DFT results

With r²SCANh, we obtain for Ti2Na2As2O [I4/mmm, no. 139] a μ_spin(Ti) of 0.56 μ_B. Calculations on B2 NiTi with AM05 yield a μ_spin(Ti) of 0.00 μ_B and a μ_spin(Ni) of 0.00 μ_B. With DFT (PBEsol), we obtain for spinel LiTi2O4 [Fd-3m] a μ_spin(Ti) of 0.00 μ_B. Calculations on half-Heusler CoTiSb with hybrid DFT (HSE06) yield a μ_spin(Ti) of 0.00 μ_B and a μ_spin(Co) of 0.00 μ_B. Calculations on B2 FeTi with B3LYP yield a μ_spin(Ti) of 0.00 μ_B and a μ_spin(Fe) of 0.00 μ_B. Calculations on alpha-PdTi with MS2 yield a μ_spin(Ti) of 0.00 μ_B. Calculations on TiNiSb [F-43m] with optB86b-vdW yield a μ_spin(Ti) of 0.00 μ_B. Calculations on D88 Ti5Si3 with vdW-DF2 yield a μ_spin(Ti) of 0.00 μ_B. With HSEsol, we obtain for half-Heusler SnCoTi a μ_spin(Ti) of 0.15 μ_B and a μ_spin(Co) of 1.72 μ_B. With revPBE, we obtain for Ti2Na2Sb2O [I4/mmm, no. 139] a μ_spin(Ti) of 0.39 μ_B. Calculations on Ti4O7 [P-1, no. 2] with r²SCAN+D4 yield a μ_spin(Ti) of 0.36 μ_B. With RPBE, we obtain for Au2Ti [I4/mmm, no. 139] a μ_spin(Ti) of 0.54 μ_B. Calculations on eta-carbide-type Ni2Ti4O with DFT (PBE) yield a μ_spin(Ti) of 0.15 μ_B and a μ_spin(Ni) of 0.08 μ_B. Calculations on tistarite (Ti2O3) with HSE06+D3 yield a μ_spin(Ti) of 0.56 μ_B. Calculations on L10 RhTi with vdW-DF3-opt2 yield a μ_spin(Ti) of 0.00 μ_B. Calculations on Ti5Ge3 [P6_3/mcm, no. 193] with rev-vdW-DF2 yield a μ_spin(Ti) of 0.00 μ_B. With HSEsol, we obtain for A15 IrTi3 a μ_spin(Ti) of 0.33 μ_B. With PBE+D3, we obtain for B19 PtTi [Pmma, no. 51] a μ_spin(Ti) of 0.00 μ_B. With r²SCAN+rVV10, we obtain for TiBr2 [P-3m1, no. 164] a μ_spin(Ti) of 1.50 μ_B. Calculations on rhombohedral TiF3 [R-3c] with r²SCAN+D3 yield a μ_spin(Ti) of 0.72 μ_B. With optB88-vdW, we obtain for TiMn2 [P63/mmc] a μ_spin(Ti) of 0.00 μ_B and a μ_spin(Mn) of 0.00 μ_B. Calculations on β-Ti3Au [Pm-3n] with HSEsol yield a μ_spin(Ti) of 0.46 μ_B. With LAK, we obtain for CdI2-type TiCl2 [P-3m1] (remark: it relaxed far from the starting structure) a μ_spin(Ti) of 1.51 μ_B. Calculations on GdFeO3-type TiYO3 with optB86b-vdW yield a μ_spin(Ti) of 0.62 μ_B. When it is measured, the ordered moment is 0.77 μB (powder, for Ti, low temperature, neutron diffraction). Calculations on Heusler InTiPd2 with revPBE yield a μ_spin(Ti) of 0.00 μ_B.